With SevenNet-l3i5 (machine-learned potential), we obtain for rhombohedral AlCu$_{3}$Ni in R3m a G$_{VRH}$ of 49.56 GPa, a Hill-averaged Young's modulus of 135.2 GPa, a second-order elastic constant C$_{11}$ of 247.5 GPa, a second-order elastic constant C$_{12}$ of 133.8 GPa, a second-order elastic constant C$_{13}$ of 118.8 GPa and a second-order elastic constant C$_{33}$ of 249.4 GPa.
Calculations on Pb$_\text{Bi}$ in trigonal cesium nonachlorodibismuthate (Cs$_{3}$Bi$_{2}$Cl$_{9}$) in P321 (1 out of 4) with r2SCAN yield a total magnetic moment per cell of 1 μB and a largest atomic spin magnetic moment of 0.202 μB.
Calculations on neutral Cu$_\text{Mn}$ in tetragonal Cu$_{2}$GaMnSe$_{4}$ in I-42m (relative to the pure elements, supercell of 32 atoms) with r2SCAN (remark: doubtful: it includes the strain energy of another functional's geometry) yield a defect formation enthalpy ΔH$_{f}$ of 1.43 eV.
With r2SCAN, we obtain for the (001) surface of Hf2Ni2Zn3 in C2/m (11.6 Å film) a density of states N(E) averaged over approximately E$_{F}$ ± 0.2 eV of 0.534 states/eV per atom.
Calculations on an orthorhombic ordered Sb$_{2}$Se$_{1.5}$Te$_{1.5}$(010) slab in Immm (9.1 Å thin film) with HSE06 yield a theoretical band-gap energy of 0.00 eV. In the lab, bulk Sb2Se1.5Te1.5 (alloy) shows an optical gap of 0.09 eV (optical properties).
With MACE-MPA-0 (machine-learned potential), we obtain for the (100) surface of Na3AuO2 in P42/mnm (4.8 Å film) a surface energy of 0.50 J m⁻².
With HSE06, we obtain for Ag$_\text{Na}$ in tetragonal NaRbS in P4/nmm (1 out of 8) a theoretical width of the largest electronic gap close to E$_{F}$ of 3.066 eV and a theoretical energy gap between occupied and unoccupied states of 3.066 eV.
With PBEsol, we obtain for a tetragonal Al$_{5}$NiRu$_{4}$(101) slab in P4/mmm (11.7 Å thin film) a WF of 3.95 eV.
Calculations on orthorhombic Mo$_{5}$NbTi in Fmm2 with r2SCAN yield a lattice parameter a of 3.166 Å, a b lattice parameter of 4.530 Å, a lattice constant c of 31.35 Å, a density of 9.168 g/cm³, a mean nearest-neighbour distance of 2.708 Å and a minimum atomic pair distance r$_{min}$ of 2.689 Å.
With TASK, we obtain for an orthorhombic BrI$_{2}$Na$_{3}$(010) slab in Immm (9.4 Å thin film) (remark: doubtful: the result may have an error that comes from the set-up or the analysis) a theoretical band-gap energy of 6.10 eV.
Calculations on the (11-20) surface of ZrAuGa in P-6m2 (4.3 Å film) with optB88-vdW yield a theoretical band-gap energy of 0.00 eV.
With HISS, we obtain for La3FeAu in C2/m a density of states N(E) averaged over approximately E$_{F}$ ± 0.2 eV of 0.651 states/eV per atom, a DOS spin polarization near E$_{F}$ of -3.06 % and a largest atomic spin magnetic moment of 2.854 μB.
With GW (G0W0@r2SCAN), we obtain for tetragonal ordered SrSe$_{0.8}$Te$_{0.2}$ in I4/m a theoretical band-gap energy of 3.42 eV.
Calculations on neutral Co$_\text{Cu}$ in monoclinic AgCo$_{2}$Cu in Cm (supercell of 36 atoms) with r2SCAN+rVV10 yield a density of states N(E) averaged over approximately E$_{F}$ ± 0.4 eV of 0.604 states/eV per atom, a DOS spin polarization near E$_{F}$ of -57.63 %, a total magnetic moment per cell of 35.11 μB and a largest atomic spin magnetic moment of 2.001 μB.
Calculations on Co$_\text{Ni}$ in hexagonal Nb$_{3}$NiSe$_{6}$ in P6$_{3}$22 (1 out of 4) with r2SCAN (remark: not the ground state) yield a substitutional energy of -0.10 eV.
With MS-B86bl, we obtain for neutral Ga$_\text{Al}$ in tetragonal ordered In$_{0.25}$Ga$_{0.25}$Al$_{0.5}$P in I-42m (supercell of 40 atoms) a theoretical width of the largest electronic gap close to E$_{F}$ of 1.931 eV and a theoretical energy gap between occupied and unoccupied states of 1.931 eV.
With LDA, we obtain for neutral V$_\text{As}$ in tetragonal AsMnRb in P4/nmm (supercell of 24 atoms) (remark: doubtful: this method may have relaxed the cell to another structure than the given one) a density of states N(E) averaged over approximately E$_{F}$ ± 0.4 eV of 0.440 states/eV per atom, a DOS spin polarization near E$_{F}$ of -2.27 %, a total magnetic moment per cell of 0.275 μB and a largest atomic spin magnetic moment of 4.048 μB.
Calculations on Ni4Cu5 in I4/mmm with MEAM (force field) (remark: without LO-TO splitting) yield a highest phonon wavenumber at q = 0 (without LO–TO splitting) of 268 1/cm.
With PBEsol, we obtain for a rhombohedral LaSSeTl(11-20) slab in R3m (8.6 Å thin film) a surface energy of 0.59 J m⁻².
With r2SCAN, we obtain for Ni$_\text{Fe}$ in cubic FeIr$_{3}$ in Pm-3m (1 out of 8) a density of states N(E) averaged over approximately E$_{F}$ ± 0.4 eV of 0.946 states/eV per atom, a DOS spin polarization near E$_{F}$ of 15.11 %, a total magnetic moment per cell of 27.53 μB and a largest atomic spin magnetic moment of 3.281 μB.
Calculations on neutral V$_\text{Sb}$ (next to 3 Al and 1 Ga) in trigonal ordered Ga$_{0.75}$Al$_{0.25}$P$_{0.5}$Sb$_{0.5}$ in P3m1 (supercell of 32 atoms) with HSE06 yield a density of states N(E) averaged over approximately E$_{F}$ ± 0.4 eV of 0.091 states/eV per atom.
Calculations on monoclinic Ga$_{2}$SSe$_{2}$ in Cm with PET-MAD-S 1.6 (machine-learned potential) yield a cell volume per atom of 24.3 A^3/atom.
Calculations on K2SBr6 in Fm-3m with HSE06 yield an electron effective mass m* of 0.36 m_e.
Calculations on TaCo3 in I4/mmm with PBEsol yield an E$_{form}$ of -0.22 eV/atom.
Calculations on a (001)-oriented film of HgKSe (thickness ≈ 7 Å, indices referred to the ordered cell, Rb substituted for the outermost K) with optB88-vdW yield a theoretical band-gap energy of 1.17 eV.
With PBEsol, we obtain for Ag$_\text{Bi}$ in tetragonal bismuth oxyselenide (Bi$_{2}$O$_{2}$Se) in I4/mmm (1 out of 10) a substitutional energy of 2.77 eV.
With PET-MAD-S 1.6 (machine-learned potential), we obtain for hexagonal GeHf$_{3}$Si$_{2}$Zr$_{3}$ in P-62m a cell volume per atom of 19.6 A^3/atom.
Calculations on neutral Ge$_\text{Al}$ (next to 3 Ge and 1 Pt) in rhombohedral Al$_{6}$Ge$_{4}$PtY$_{2}$ in R-3m (supercell of 52 atoms) with r2SCAN+SOC yield a density of states N(E) averaged over approximately E$_{F}$ ± 0.4 eV of 0.256 states/eV per atom.
With HISS, we obtain for tetragonal CoMn$_{2}$Zn in P4mm a theoretical band-gap energy of 0.00 eV.
Calculations on an orthorhombic Ba$_{2}$Bi$_{2}$Sn(010) slab in Immm (11.1 Å thin film) with MGGAC yield a WF of 3.73 eV.
Calculations on Pd substituting for Al in Pt3Al in I4/mcm (25% Pd) with r2SCAN yield a density of states N(E) averaged over approximately E$_{F}$ ± 0.4 eV of 0.837 states/eV per atom.
With r2SCAN, we obtain for P$_\text{Se}$ (5-fold site) in monoclinic CuLaSe$_{2}$ in P2$_{1}$/c (doped with 12.5% phosphorus) a lattice parameter a of 6.876 Å, a b lattice parameter of 7.614 Å, a lattice constant c of 7.127 Å, a mean separation between the doped site and its nearest neighbour (NN) of 2.251 Å and a lattice volume change on a per-atom basis of -0.968 %.